Sc₅RhGa₄ [P4/mmm, #123] by LDA (remark: doubtful) => near-Fermi-level density of states (DOS, window half-width ≈ 0.2 eV) 0.470 states/eV per atom
YRh₄Ga₂Al [R3̄m, #166], (101̄0) face, 5.0 Å thin film by PBEsol => near-Fermi-level density of states (DOS, window half-width ≈ 0.2 eV) 0.583 states/eV per atom
IrPt₈ [I4/mmm, #139], (110) face, 11.7 Å thin film by vdW-DF2 => near-Fermi-level density of states (DOS, window half-width ≈ 0.2 eV) 1.834 states/eV per atom
BaIn₂Ga [Amm2, #38] by HSE06 (remark: doubtful) => near-Fermi-level density of states (DOS, window half-width ≈ 0.2 eV) 0.346 states/eV per atom
Ru₂Co₃ [C2/m, #12], (100) face, 10.9 Å thin film by r²SCAN => near-Fermi-level density of states (DOS, window half-width ≈ 0.2 eV) 1.067 states/eV per atom, near-EF spin polarization -12.79 %, maximum site-projected spin moment 2.095 μ_B
Pt₇Ag₂ [P3̄1m, #162], (0001) face, 20.7 Å thin film by HSEsol => near-Fermi-level density of states (DOS, window half-width ≈ 0.2 eV) 0.731 states/eV per atom
Mg₄In₅Ga [P1̄, #2], (100) face, 10.2 Å thin film by r2SCAN+D3(BJ)-ATM => near-Fermi-level density of states (DOS, window half-width ≈ 0.2 eV) 0.426 states/eV per atom
Ti₅Te₄ [I4/m, #87], (101) face, 6.9 Å thin film by HSE06 => near-Fermi-level density of states (DOS, window half-width ≈ 0.2 eV) 0.530 states/eV per atom